Calculated properties

ZrVNb2N4 [Pmm2, orthorhombic], on the lattice of ZrTaNb2N4 / WC / density of states within about 0.2 eV of the Fermi level: 0.480 states/eV per atom